Simulation summary

formula  space group  case  theory  remark  result
Ni2Si  Pnma  free-standing 0.76 nm diameter [001] nanowire, 30 atoms per repeat, as Ni20Si10  r²SCAN  magnetic here, unlike the bulk, perhaps spuriously  N(EF) 0.452 states/(eV atom)
the aqueous cleavage of the Si-O bond of Si(CH3)(OH)2-OSiH3 (a cluster model of a low-k organosilicate) by water (helped by acetic acid)  -  3 further explicit waters, etchant at 1 mol/L, an alternative to the lowest path found, associative path  ωB97M-V/SMD//B3LYP-D4  this method missed its lab check  effective activation Gibbs energy at 25 °C (maximum rise above the lowest preceding minimum, reactants included) 97.6 kJ/mol
GaP (F-43m) with Ge on 3.12% of the P sites (7.7×10²⁰ cm⁻³)  -  periodic array of neutral dopants, at the undoped r2SCAN lattice, no spin-orbit coupling  HSE06 on r2SCAN geometries  not checked against measurements  height of the L valley above the bottom of the conduction band in the pure host 0.240 eV; shift of the L-point conduction band valley relative to EC after doping 0.001 eV; position of the Γ conduction-band minimum relative to Ec before doping 0.508 eV; Gamma-valley energy shift with respect to the CB edge due to doping 0.081 eV
O vacancy holding one H in amorphous Ga-Sn oxide (Ga:Sn = 1:1)  -  -1 charge state, H–Ga and H–Sn bond lengths 1.60 and 2.19 Å, shortest H···O distance 2.54 Å  r²SCAN  a learned potential made the glass; this method's wavenumbers just missed their lab check  highest harmonic wavenumber of H 1713 cm⁻¹; q_Bader(H) -0.42 e
surface reaction SiH₃Cl(ads) → SiH₂Cl(ads) + H(ads) on Ni/Si-terminated NiSi(111) initially covered with CO at 8.6 per nm²  -  periodic surface cell of 1.16 square nanometres  RPBE//rev-vdW-DF2  the surface itself rearranges; the clean surface's value is doubtful; it binds differently on the clean surface  transition-state energy relative to that on the clean surface, both referenced to the gas phase 1.31 eV
hydroxylated β-Ga₂O₃(010) (5.8 terminal OH/nm², 5.8 bridging OH/nm²)  -  Sn atom (in C4H12N2Sn; bonded to 2 N, and to 4 O of the surface) of the adsorbed product of the step O-H* + O-Sn(NMe2)3* → (O)2Sn(NMe2)2* + HNMe2 (earlier: Sn(NMe2)4 binds at O-H and loses NMe2 as HNMe2), coverage = 0.73/nm2  r2SCAN+rVV10  the product may have lower forms  shortest Sn-N bond distance 2.04 Å; length of the longest tin–nitrogen bond 2.07 Å; shortest Sn(adsorbate)–O(surface) bond length 2.09 Å; longest Sn–O bond length to the surface 2.21 Å; vertical offset Δz from the highest non-H atom of the pre-adsorption surface 0.0 Å
polar orthorhombic (Pca21) Hf₀.₅Zr₀.₅O₂ with Tb on 6.25% of the cation sites and compensating vacancies on 1.56% of the O sites  -  fully relaxed, single Hf₁₅Zr₁₅Tb₂O₆₃ SQS  HSE  not checked against measurements  polycrystalline bulk modulus in the Hill approximation 206 GPa; GH 103 GPa
argutite (GeO₂)  -  iron at the germanium position (Fe_{Ge})  r²SCAN  -  Fe–O nearest-neighbour bond length for charge +1 1.84 Å; distance of the Fe atom from the lattice site, charge +1 0.00 Å; Fe–O nearest-neighbour bond length for charge 0 1.87 Å; distance of the Fe atom from the lattice site, charge 0 0.00 Å; Fe–O nearest-neighbour bond length for charge -1 1.96 Å; distance of the Fe atom from the lattice site, charge -1 0.00 Å
AlH₂(CH₃) adspecies on the Al termination of Ni₂Al₃(101̄1)  -  -  detailed balance with unit sticking on RPBE//rev-vdW-DF2  the same calculation in rev-vdW-DF2 missed its lab check on binding energies  log10 of the desorption rate constant in s⁻¹ at 200 °C -2.7; log10 of the desorption rate constant in s⁻¹ at 300 °C 0.7; log10 of the desorption rate constant in s⁻¹ at 400 °C 3.1
the first intermediate in the aqueous cleavage of the Si-O bond of Si(OH)3-OH by HF2⁻  -  6 further explicit waters, etchant at 1 mol/L, associative path; at this point: adduct  B3LYP-D4/C-PCM  -  Si–O distance to the leaving group 1.744 Å; interatomic distance between Si and F in the new bond 1.759 Å; ∠(new ligand–central atom–leaving group) 178 °
short-circuited RuO₂(100)/Hf₀.₅Zr₀.₅O₂(001)/RuO₂(100) capacitor with a polar Pca2_1 film and O-terminated electrodes  -  8 cation planes thick, ordered alloy, rutile RuO2 strained to fit the film, abrupt single-domain model, polarization counted from cubic fluorite, with 1/2 O added for each outermost cation at its top interface, at the bottom electrode  PBEsol with a finer k-mesh on r2SCAN+rVV10 geometries  the same calculation in r2SCAN+rVV10 missed its lab check; sensitive to spin; includes any change in the interface's bonding  change in the interfacial barrier EC − EF on ferroelectric switching (P away from minus toward the electrode) 1.26 eV
Al at the Σ3 (111)[1-10] symmetric tilt grain boundary in bcc W  -  one solute atom per 0.70 nm²  RPBE  the same calculation in r2SCAN missed its lab check  segregation energy at the most stable site, relative to a substitutional site in bulk W (negative = favorable segregation) -0.33 eV